Computed values

When tetragonal Al₄AgCu₃Pt₂Rh₂Ti₄ (I4̄2m, #121) is calculated with PBEsol, the energy of formation is -0.64 eV/atom.